Computed values

crystal; space group; method; computed difference between the direct and fundamental G0W0 band gaps without excitonic effects [eV]
AcGaN2; P3121; G0W0 from r2SCAN; 0.24
Si3N4; P3; G0W0 from r2SCAN; 0.00
rock salt SrTe; Fm-3m, No. 225; G0W0 from r2SCAN; 0.80
orthorhombic Lu2O3; Pbcn, No. 60; G0W0 from r2SCAN; 0.14
triclinic C16H20B2N2; P-1, No. 2; G0W0 from r2SCAN; 0.03
triclinic S2AsCl3; P-1, No. 2; G0W0 from r2SCAN; 0.04